We ran PBEsol on Ge1 O4 Sn1 (I-4m2) (remark: doubtful) and found that its hole mass (harmonic mean over directions) is 2.904 m_e.